crystal  space group  case  theory  remark  result
ZrVN2  P4/mmm  on the lattice of ZrNbN2  DFT-r2SCAN  doubtful  spin polarisation in the vicinity of the Fermi level 56.43 %; largest local magnetic moment (spin contribution) 1.946 μ_B
NiRuCo2  P-6m2  -  MACE-MPA-0 (machine-learned potential)  not the ground state  V/N 11.8 Å3/atom
baddeleyite-type TiO2  P2_1/c  -1% isotropic strain within the (010) plane  DFT-PBEsol  -  E(ε) − E(0) 2.208 meV per atom; mean in-plane normal stress in the tension-positive convention -3.052 GPa
Pt2Si  P6_3/mmc  under 4 GPa pressure  DFT-PBEsol  -  N(E) within ~0.2 eV of EF 0.424 states/eV per atom
AlB3As4  Imm2  -  PBE+D3(BJ)  -  calculated density 3.909 g cm⁻³; ⟨dNN⟩ 2.012 Å; lattice parameter a 3.518 Å; unit-cell edge length b 13.84 Å; c-axis length 6.265 Å; average first-shell bond length around the As site 2.014 Å
OsCaS3  I4/mcm  -  DFT-PBE  -  formation energy -0.66 eV/atom
La8Co4O17  C2  -  DFT-r2SCAN  -  net magnetic moment μ 0.34 μB/atom
melilite-type V2ZnNa2O7  -  -  DFT-r2SCAN  -  net magnetic moment μ 0.00 μB/atom
Ga2PAs  P3m1  +4.5% biaxial strain in the (0001) plane  DFT-PBEsol  -  V/N 22.9 Å3/atom
rutile VO2  P42/mnm  -  vdW-DF-cx  -  net magnetic moment μ 0.33 μB/atom
CaSrTi2O6  Amm2  -  DFT-PBE  -  min. optical phonon freq. at Γ (imag. as negative) 77.03 cm⁻¹; average high-frequency dielectric constant 5.443; static refractive index n(0) averaged over directions 2.333
ordered ZnS0.875Se0.125  P3m1  under uniaxial strain of +1% in the [0001] direction  Stillinger-Weber (force field)  -  V/N 20.2 Å3/atom
ReWSe4  P-6m2  -  SCAN  -  N(E) within ~0.2 eV of EF 0.395 states/eV per atom; spin polarisation in the vicinity of the Fermi level 62.49 %; largest local magnetic moment (spin contribution) 0.787 μ_B
CoPtFe2  Pmmm  -  PW91  -  N(E) within ~0.2 eV of EF 1.063 states/eV per atom; Fermi velocity averaged over the Fermi surface 2.972 10⁵ m/s; spin polarisation in the vicinity of the Fermi level -53.80 %; largest local magnetic moment (spin contribution) 2.693 μ_B
Ca2SeSO6  Pmn21  +3.6% biaxial strain in the (001) plane  PET-OMat-S+D3(BJ) (machine-learned potential)  -  E(ε) − E(0) 6.712 meV per atom; mean in-plane normal stress in the tension-positive convention 2.112 GPa
W2ThLaB8  Amm2  +1.5% isotropic strain within the (001) plane  DFT-r2SCAN  -  V/N 11.7 Å3/atom